Calculated properties

Compound; System; Theory; Remark; Result
β-Si₃N₄(0001) with surface group densities of 6.0 nm⁻² for NH₂ and 6.0 nm⁻² for NH; etch step (*N)2(*NH)SiCl + H2O(g) → (*N)2(*NH)Si(OH) + HCl(g) (H2O replacing Cl), simulation box with 1.50 nm² in-plane area; rev-vdW-DF2//r2SCAN+rVV10; "r2SCAN+rVV10 missed its lab check on barriers; the saddle may be that of another motion"; "activation energy from the adsorbed state 1.53 eV; transition-state energy relative to the separated reactants 1.12 eV; reverse activation energy relative to the adsorbed products 1.29 eV"
otherwise passivated Si(001)-(2×1):Cl surface; reaction F* + H* → HF(g) (recombinative desorption) at the two atoms of one dimer (Si-F and Si-H), simulation box cross-sectional area: 2.36 nm2; HSE06-D3(BJ)//r2SCAN+rVV10 with a CCSD(T) cluster correction; "r2SCAN+rVV10 missed its lab check on barriers; the saddle may be that of another motion"; "barrier height ΔE‡ 2.88 eV; reverse activation energy relative to the adsorbed products 0.12 eV; overall energy barrier including desorption (largest rise from any state to a subsequent one) 3.12 eV"
SiO₂ (amorphous, OH surface density 4.1/nm²); "etch step (*O)2SiF2 + Cl2(g) → (*O)SiClF2 + *OCl (Cl2 breaking the Si-O back bond; once the site has reacted with 1 HF), reacting Si: initial d(Si-F) = 1.57, 1.58 Å, d(Si-O) = 1.60, 1.61 Å, 1.60 Å bond broken, 1.45 nm² supercell"; HSE06-D3(BJ)//r2SCAN+rVV10 with a ωB97M-V cluster correction; "r2SCAN+rVV10 missed its lab check on barriers; a higher saddle may lie on the way; a lower path may exist; a spin crossing wasn't calculated; one patch of a glass that a learned potential made; one site of one small amorphous model; the surface is metastable, as it has a lower form"; "activation energy from the adsorbed state 3.41 eV; transition-state energy relative to the separated reactants 2.95 eV; reverse activation barrier 1.80 eV; overall reaction barrier, taken as the greatest climb from any state to one after it 3.41 eV"
otherwise H-covered Ge(001) with a (2×1) reconstruction; "reaction GeH2* → Ge* + H2(g) (elimination from an adsorbed fragment; the group's H leaves with one of its own H atoms) bridging neighbouring atoms of two dimers in one row (Ge and Ge), slab model with a 2.56 nm² lateral cell"; r2SCAN+rVV10; not checked against measurements; "forward reaction barrier, Ea,fwd 1.60 eV; reverse activation energy from the adsorbed products 1.05 eV"
hydroxylated (010) surface of β-Ga₂O₃ with terminal and bridging OH densities of 5.8 and 5.8 nm⁻², respectively; "reaction O-SnBr3* + H2O → O-SnBr2(OH)* + HBr (co-reactant's ligand exchange; following O-H* + SnBr4 → O-SnBr3* + HBr; the grafted Sn is bonded to one O and two OH of the surface), slab model with a 1.37 nm² lateral cell"; ωB97M-V//r2SCAN+rVV10; "r2SCAN+rVV10 missed its lab check on barriers; a higher saddle may lie on the way; a lower path may exist; the barrier may be largely the molecule's release from another site; the products lie above the transition state; the saddle covers only part of the step"; "activation energy from the adsorbed state 1.28 eV; transition-state energy relative to the separated reactants 0.35 eV; overall energy barrier including desorption (largest rise from any state to a later one) 1.72 eV"
Si₀.₅Ge₀.₅(100)-2×1 capped with one Cl per dimer atom; "etch step Cl2(g) → Cl (held as an anion, near the surface but with no covalent bond to it) + Cl (on its neighbour Si and a further Ge), with the surface's Si-Ge parted (the first reaction of Cl2 near the Si-Si back bond of (*Ge)(*Si)SiCl2; once the site has reacted with 1 Cl2), periodic surface cell, 1.22 nm² in area"; HSE06-D3(BJ)//r2SCAN+rVV10 with a ωB97M-V cluster correction; "r2SCAN+rVV10 missed its lab check on barriers; a higher saddle may lie on the way; another bond may react more easily; includes the strain of a crowded layer; one random arrangement of the alloy"; "activation energy from the adsorbed state 1.13 eV; transition-state energy relative to the separated reactants 0.92 eV; reverse activation barrier, Ea,rev 0.22 eV; overall activation barrier (maximum energy increase from any state to a subsequent one) 1.13 eV"